Computed values

According to r2SCAN meta-GGA, tetragonal TlPbSe<sub>2</sub> [P4/mmm] has a calculated band gap E<sub>g</sub> of 0.0 eV. According to r2SCAN meta-GGA, cubic WOs<sub>2</sub>Zn [Fm-3m] has a calculated band gap E<sub>g</sub> of 0.0 eV. At the G0W0 with spin-orbit coupling level, KAuS5 [Ibam] shows a calculated band gap E<sub>g</sub> of 3.0 eV. According to HSE06 hybrid DFT, beta-BaZn<sub>2</sub>P<sub>2</sub> has a calculated band gap E<sub>g</sub> of 0.5 eV.